Hf3TiO8 [No. 215], Ta on the Ti site, substitution level 1/4 by AM05 -> total magnetic moment per cell 1.001 μB, max. atomic spin moment m_s 0.302 μB
Ga3AlS6 [No. 8], neutral Ga-site vacancy (site 3 of 3), supercell size: 30 atoms by PBE+D3(BJ) -> total magnetic moment per cell 0.999 μB, max. atomic spin moment m_s 0.223 μB
CsFeS2 [Imm2], N substituting for S (6-fold site), 1 in 16 by PBE -> total magnetic moment per cell 1 μB, max. atomic spin moment m_s 2.735 μB
Hf3ZrS8 [C2/m], neutral S vacancy (site 4 of 4), 24-atom cell by PBE+D3(BJ) (remark: doubtful: the moment doesn't fit the electron count, so bands are partly filled on this k-mesh) -> total magnetic moment per cell 1.747 μB, max. atomic spin moment m_s 0.273 μB
MgZn3O4 [No. 6], neutral Zn-site vacancy (site 2 of 3), supercell size: 32 atoms by PBE+D3(BJ) (remark: doubtful: the moment doesn't fit the electron count, so bands are partly filled on this k-mesh) -> total magnetic moment per cell 1.89 μB, max. atomic spin moment m_s 0.221 μB
4H-ZnS, Sb on the Zn site (site 1 of 2), substitution level 1/16 by PBE -> total magnetic moment per cell 0.941 μB, max. atomic spin moment m_s 0.235 μB
CdZn3SO3 [Pm], Ag substituting for Cd, under +1.5% of biaxial strain in the (001) plane (on the ordered crystal's own axes), 1 in 4 by PBEsol -> total magnetic moment per cell 1 μB, max. atomic spin moment m_s 0.266 μB
SnSiO4 [P2], V substituting for Sn (site 2 of 2), 1 in 6 by PBE (remark: doubtful: the moment doesn't fit the electron count, so bands are partly filled on this k-mesh) -> total magnetic moment per cell 0.889 μB, max. atomic spin moment m_s 0.672 μB
alpha-PbO2-type ZnF2, neutral F-site vacancy, supercell size: 24 atoms by r²SCAN+rVV10 -> total magnetic moment per cell 0.969 μB, max. atomic spin moment m_s 0.057 μB
In3As2Sb [No. 156], Sn on the Sb site, substitution level 1/4 by r2SCAN (remark: doubtful: the moment doesn't fit the electron count, so bands are partly filled on this k-mesh) -> total magnetic moment per cell 0.666 μB, max. atomic spin moment m_s 0.140 μB
beta-Sn3N4, neutral N-site vacancy (site 1 of 2), supercell size: 28 atoms by r2SCAN (remark: doubtful) -> total magnetic moment per cell 0.185 μB, max. atomic spin moment m_s 0.020 μB
GaAlN2 [No. 156], O on the N site (next to 4 Al), O doping level: 25% by HSE06 (remark: doubtful) -> total magnetic moment per cell 0.080 μB, max. atomic spin moment m_s 0.010 μB
MgCr2O4 [I41/amd], neutral Mg vacancy, 28-atom cell by r2SCAN -> total magnetic moment per cell 0.001 μB, max. atomic spin moment m_s 2.782 μB
Cs2RbTaO8 [No. 121], As on the O site (7-fold site), substitution level 1/16 by PBEsol -> total magnetic moment per cell 1 μB, max. atomic spin moment m_s 0.130 μB
ScPO4 [No. 82], Pb on the Sc site, substitution level 1/4 by mBJ -> total magnetic moment per cell 1 μB, max. atomic spin moment m_s 0.180 μB
YN [No. 194], O on the N site, substitution level 1/24 by r2SCAN (remark: doubtful) -> total magnetic moment per cell 0.415 μB, max. atomic spin moment m_s 0.005 μB
TiFeO3 [R3c], neutral Ti vacancy, 40-atom cell by PBE (remark: doubtful) -> total magnetic moment per cell 0.427 μB, max. atomic spin moment m_s 3.631 μB
RbAuSe [Cmcm], neutral Rb vacancy, under +1.5% of biaxial strain in the (001) plane, 24-atom cell by HSE06 (remark: doubtful) -> total magnetic moment per cell 0.044 μB, max. atomic spin moment m_s 0.010 μB
GeSi11 [No. 25], neutral H interstitial, supercell size: 24 atoms by SCAN (remark: doubtful) -> total magnetic moment per cell 0.283 μB, max. atomic spin moment m_s 0.027 μB
RbSO2F [No. 11], H on the O site, H doping level: 25% by r2SCAN (remark: doubtful) -> total magnetic moment per cell 0.200 μB, max. atomic spin moment m_s 0.083 μB
rhombohedral ZnIn2S4 [No. 160], Sb on the S site (next to 3 In), Sb doping level: 6.25% by rev-vdW-DF2 (remark: doubtful: the moment doesn't fit the electron count, so bands are partly filled on this k-mesh) -> total magnetic moment per cell 0.559 μB, max. atomic spin moment m_s 0.076 μB
MnO [No. 166], neutral Mn-site vacancy, supercell size: 28 atoms by r2SCAN -> total magnetic moment per cell 3 μB, max. atomic spin moment m_s 4.452 μB
α-quartz GeO2, N on the O site, N doping level: 16.7% by mBJ -> total magnetic moment per cell 1 μB, max. atomic spin moment m_s 0.615 μB
ZnSnSi2O7 [No. 5], B on the Si site, substitution level 1/6 by PBEsol -> total magnetic moment per cell 1 μB, max. atomic spin moment m_s 0.315 μB